{"formula": "monoclinic BiYbCl6", "sg": "C2, monoclinic", "xc": "r²SCAN+rVV10", "net moment [μB/atom]": 0.00}
{"formula": "CaRuO3", "sg": "Pnma", "xc": "r2SCAN", "net moment [μB/atom]": 0.40}